We ran HSE06 on r²SCAN geometries on an O atom (bonded to 2 In and 2 Ga; 2.76 Å from the defect) at an O vacancy (charge 0; the missing O was bonded to 1 In, 1 Ga and 1 Zn; nearest metals Ga at 1.8 Å, In at 2.1 Å, Zn at 2.4 Å, Ga at 2.8 Å and Ga at 3.2 Å) in non-crystalline InGaZnO4 (remark: such values missed their lab check; a learned potential made the glass; it may ionize in a larger cell) and found that its ¹⁷O quadrupolar coupling constant C_Q is 2.88 MHz.